Simulation summary

At the r2SCAN ΔSCF on r2SCAN+rVV10 geometries level, a C atom (bonded to 3 H and C; one of 3 alike) of intact adsorbed AlEt3 on (111) surface of TiN with a full oxygen overlayer where the next nitrogen layer would lie and hydrogen on every third oxygen atom (surface concentration Γ = 1.08 nm⁻²) (remark: not checked against measurements; an idealized termination) shows an initial-state part of the C 1s shift (relative to C bonded to 3 H and C in gaseous AlEt3, after adding the adsorbate-free surface's work function) of -0.97 eV. According to DFT (PBEsol), GaNTi2 [No. 194] (r2SCAN-relaxed structure) has a specific Sharvin conductance, (0001) plane of 0.460 ×10¹⁵ S/m², a specific Sharvin conductance, (10-10) plane of 0.428 ×10¹⁵ S/m², a specific Sharvin conductance, (11-20) plane of 0.423 ×10¹⁵ S/m² and a specific Sharvin conductance, (10-11) plane of 0.442 ×10¹⁵ S/m².